Simulation summary

We ran r²SCAN+rVV10 on orthorhombic LiHg2AlTe4 (Pmn2_1, #31) and found that its mean atomic volume is 32 A^3/atom.
When Ta3MoN2 (P4mm) is calculated with r2SCAN meta-GGA, the mean atomic volume is 13 A^3/atom.